Crystal; Space group; Theory; Decomposition energy (negative if stable) [meV per atom]
cubic rubidium tetrahydridoborate; F-43m, cubic; r2SCAN+rVV10; -123
Tl2(C3H6)(B12H12); R3; r2SCAN+rVV10; 45